formula, system, method, remark, result
oxidation of the Si–Si bond in the silicon cluster model Si(SiH₃)(OH)₂-SiH₃ by HO₂⁻ in aqueous solution, "+1 explicit H2O, [etchant] = 1 M, multi-step oxidation mechanism", PBE0-D3(BJ)/SMD//B3LYP-D4, "this method missed its lab check; with so few waters the separated reactants lie too high, so the etchant seems too reactive", "Gibbs free energy of the reactant complex relative to the separated reactants at 25 °C -15.1 kJ/mol; relative Gibbs energy of the intermediate adduct (25 °C, separated reactants taken as zero) -4.8 kJ/mol; Gibbs energy at 25 °C of the second activated complex (formation of Si–O, scission of Si–Si and O–O, transfer of hydrogen) taking the separated reactants as zero -2.3 kJ/mol; relative Gibbs energy of the post-reaction complex (25 °C, separated reactants as zero) -535.3 kJ/mol"
"Si₃H₈* → SiH₃SiH₂SiH₂* + H* on I-precovered, Si-terminated TaSi₂(101̄2) (6.5 I/nm²)", 1.53 nm² surface supercell, r²SCAN+rVV10//rev-vdW-DF2, "the same calculation in rev-vdW-DF2 missed its lab check on clean surfaces' barriers; the surface itself rearranges; an adsorbed state may be short-lived; it may split as it lands; the search may have missed a lower arrangement of the layer; the barrier may be far too high, as the top wasn't joined to the reactant; no saddle, as the path falls straight to the products; further bonds break past the saddle", ΔE_max of the proposed path vs. adsorbed reactant 1.94 eV
"initially bare cubic TaN(100), then modified (added Cl: 2.6 per nm²)", "recoil ejection of Cl from the surface, momentum imparted along the outward normal to the topmost atom, Cl, held to the surface by 1 Cl-Ta bond, 0.77 nm² surface cell at 0 K", RPBE on r²SCAN geometries, not checked against measurements, unrelaxed removal energy of neutral Cl (all atoms fixed) 4.18 eV
CH₂C(CH₂)NH adsorbed on the (100) facet of NiAl with Al as the terminating layer, -, rev-vdW-DF2, this method missed its lab check, "formation energy relative to CH₄(g), NH₃(g) and H₂(g) 0.82 eV"